{"formula": "La atom dissolved interstitially in amorphous W64B20N16", "case": "largest interstitial voids as initial sites, relaxed, arithmetic mean over sites", "xc": "PBEsol on r²SCAN geometries", "remark": "the same calculation in r2SCAN missed its lab check; a learned potential made the glass; some hops don't start from their lowest state; single hops understate the barrier to diffusion", "barrier of the easiest single hop [eV]": 2.28, "solution energy at the easiest hop's saddle (against bulk La) [eV]": 3.16}